Computed values

With DFT (r2SCAN), we obtain for orthorhombic AuLi3O2 [Ibam, No. 72] a r2SCAN electronic dielectric constant of 5.56.